First-principles data

DFT-r2SCAN run on Zr₄InGaC₂ (space group P6̄m2) finished: average interband dielectric loss factor ε″ over the 800–2500 nm band = 21